{"formula": "open-framework Si (Si24)", "sg": "Cmcm", "case": "Ag substituting for Si (site 2 of 3), 1 in 36", "xc": "PBEsol", "a [Å]": 3.810, "b-axis lattice constant [Å]": 10.77, "unit-cell edge length c [Å]": 12.66, "⟨d⟩ from the doped site to its 4 NNs [Å]": 2.468, "relative change in volume per atom [%]": 0.256}